Calculated properties

| Formula | Case | Method | Remark | Product-complex free energy at 25 °C, referenced to the free reactants [kJ/mol] |
|---|---|---|---|---|
| the aqueous cleavage of the Si-N bond of Si(OH)2-NH in the ring Si(OH)2NH(SiH2NH)3 (a cluster model of silicon nitride) by water (helped by H3PO4) | 3 further explicit waters, etchant at 1 mol/L, associative path | r²SCAN-D4/SMD//B3LYP-D4 | this method missed its lab check | -27.3 |
| reaction of H$_{3}$PO$_{4}$ with InCl$_{2}$(H$_{2}$O)–PH$_{2}$ (model compound for InP) that cleaves the In–P linkage in aqueous solution | 3 added explicit waters, c(etchant) = 1 mol/L, via initial addition of the new group to the metal | ωB97M-V/SMD//B3LYP-D4 | this method missed its lab check; includes the metal's uptake of water; the metal may hold too few waters | -10.0 |
| reaction of H$_{3}$PO$_{4}$ with In(OH)$_{2}$(H$_{2}$O)–SbH$_{2}$ (model compound for InSb) that cleaves the In–Sb linkage in aqueous solution | 3 added explicit waters, c(etchant) = 1 mol/L, via initial addition of the new group to the metal | ωB97M-V/SMD//B3LYP-D4 | this method missed its lab check; includes the metal's uptake of water; the metal may hold too few waters | 11.8 |
| ethylenediamine-mediated aqueous Si–N bond hydrolysis in the Si(NH$_{2}$)$_{3}$-NH$_{2}$ cluster model of SiN_x | 3 added explicit waters, c(etchant) = 1 mol/L, along the associative path | ωB97M-V/SMD//B3LYP-D4 | this method missed its lab check | -32.0 |